Within r2SCAN, a Zn atom (bonded to 4 O; 3.52 Å from the defect) at an O vacancy (charge 0; the missing O was bonded to 1 In, 2 Ga and 1 Zn; nearest metals Ga at 1.7 Å, Zn at 1.8 Å, In at 2.4 Å, Ga at 2.5 Å and Ga at 3.4 Å) in a-InGaZnO4 at a low density of 5.53 g/cm³ (remark: not checked against measurements; a learned potential made the glass; with the core hole its sign may differ) is found to have an initial-state zinc 1s core-electron binding energy minus its mean value in the film without defects of 0.59 eV and a change in the atom's initial-state Zn 1s binding energy on introducing the defect of -0.02 eV. Within r2SCAN, a Zn atom (bonded to 4 O; 3.63 Å from the defect) at interstitial H (charge -1; as a hydroxyl; nearest metals Zn at 2.5 Å, Zn at 2.5 Å, Zn at 2.5 Å, Zn at 2.6 Å and Zn at 3.1 Å) in amorphous InGaZnO_x (In/Ga/Zn molar ratio 1/1/4) (remark: not checked against measurements; a learned potential made the glass; metals trap two of the electrons, and in HSE06 such forms are almost never as stable as charge +1; without the cell's charged background, about 0.2 eV higher per unit of positive charge; with the core hole its sign may differ) is found to have an initial-state zinc 1s core-electron binding energy minus its mean value in the film without defects of -0.07 eV and a change in the atom's initial-state Zn 1s binding energy on introducing the defect of 0.12 eV. Within r2SCAN, a Zn atom (bonded to 4 O; 2.27 Å from the defect) at an O vacancy (charge +2; the missing O was bonded to 2 Ga and 2 Zn; nearest metals Ga at 1.8 Å, Zn at 2.3 Å, Zn at 2.6 Å, Ga at 2.6 Å and Zn at 3.0 Å) in amorphous Ga-Zn oxide (Ga:Zn = 2:1) (remark: not checked against measurements; a learned potential made the glass; includes a lasting rearrangement of the glass; without the cell's charged background, about 0.2 eV higher per unit of positive charge; with the core hole its sign may differ) is found to have an initial-state zinc 1s core-electron binding energy minus its mean value in the film without defects of 0.63 eV and a change in the atom's initial-state Zn 1s binding energy on introducing the defect of 0.25 eV. A Zn atom (bonded to 4 O; 3.73 Å from the defect) at an O vacancy holding one H (charge -1; as H on metal; the missing O was bonded to 1 Ga and 3 Zn; nearest metals Zn at 1.5 Å, Zn at 1.6 Å, Zn at 1.8 Å, Zn at 2.0 Å and Zn at 3.3 Å) in amorphous Ga-Zn oxide (Ga:Zn = 1:2) was studied in r2SCAN (remark: not checked against measurements; a learned potential made the glass; metals trap two of the electrons, and in HSE06 such forms are almost never as stable as charge +1; without the cell's charged background, about 0.2 eV higher per unit of positive charge; with the core hole its sign may differ), where its initial-state zinc 1s core-electron binding energy minus its mean value in the film without defects equals -0.19 eV and its change in the atom's initial-state Zn 1s binding energy on introducing the defect equals -0.31 eV. Within r2SCAN, a Zn atom (bonded to 4 O; 3.69 Å from the defect) at an O vacancy holding one H (charge +1; as H on metal; the missing O was bonded to 4 Zn; nearest metals Zn at 1.7 Å, Zn at 2.1 Å, Zn at 2.7 Å, Zn at 2.7 Å and Ga at 3.2 Å) in amorphous GaZnO_x (Ga/Zn = 1/5) (remark: not checked against measurements; a learned potential made the glass; without the cell's charged background, about 0.2 eV higher per unit of positive charge; with the core hole its sign may differ) is found to have an initial-state zinc 1s core-electron binding energy minus its mean value in the film without defects of 0.23 eV and a change in the atom's initial-state Zn 1s binding energy on introducing the defect of 0.10 eV. A Zn atom (bonded to 4 O; 3.59 Å from the defect) at an O vacancy (charge +2; the missing O was bonded to 2 In and 1 Zn; nearest metals In at 2.3 Å, Zn at 2.3 Å, In at 2.7 Å, Zn at 2.8 Å and Zn at 2.9 Å) in amorphous InZnO_x (In/Zn = 1/3) was studied in r2SCAN (remark: not checked against measurements; a learned potential made the glass; without the cell's charged background, about 0.2 eV higher per unit of positive charge; with the core hole its sign may differ), where its initial-state zinc 1s core-electron binding energy minus its mean value in the film without defects equals -0.13 eV and its change in the atom's initial-state Zn 1s binding energy on introducing the defect equals 0.03 eV. A Zn atom (bonded to 5 O; 3.56 Å from the defect) at an O vacancy (charge +2; the missing O was bonded to 1 In, 1 Ga and 2 Zn; nearest metals In at 2.4 Å, Zn at 2.5 Å, Zn at 2.8 Å, Ga at 3.0 Å and Ga at 3.3 Å) in amorphous InGaZnO_x (In/Ga/Zn molar ratio 1/3/2) was studied in r2SCAN (remark: not checked against measurements; a learned potential made the glass; without the cell's charged background, about 0.2 eV higher per unit of positive charge; with the core hole its sign may differ), where its initial-state zinc 1s core-electron binding energy minus its mean value in the film without defects equals -0.14 eV and its change in the atom's initial-state Zn 1s binding energy on introducing the defect equals 0.02 eV. A Zn atom (neighbours O at 1.89, 1.90 and 1.98 Å; nearest metal Ga at 2.71 Å; 2.4 Å from the defect) at an O vacancy (charge +2; the missing O was bonded to 1 Ga and 3 Zn; nearest metals Zn at 1.9 Å, Zn at 2.4 Å, Ga at 2.8 Å, Zn at 3.0 Å and Zn at 3.1 Å) in amorphous InGaZnO_x (In/Ga/Zn molar ratio 1/3/6) was studied in r2SCAN (remark: not checked against measurements; a learned potential made the glass; without the cell's charged background, about 0.2 eV higher per unit of positive charge; with the core hole its sign may differ), where its initial-state zinc 1s core-electron binding energy minus its mean value in the film without defects equals 0.68 eV and its change in the atom's initial-state Zn 1s binding energy on introducing the defect equals 0.79 eV.